DFT results

We ran PBEsol on HSE06 geometries on interstitial Mn in diamond cubic Si [Fd-3m] (charge +1, spin 2, about C3v symmetry) and found that its total manganese spin population is 3.02 electrons and its total silicon spin population is 0.98 electrons.
We ran DD-PBE0 on HSE06 geometries on Mn on Si's site in β-Si3N4 [P63/m] (charge -1, spin 2, about Cs symmetry) and found that its total manganese spin population is 3.65 electrons, its total nitrogen spin population is 0.24 electrons and its total silicon spin population is 0.11 electrons.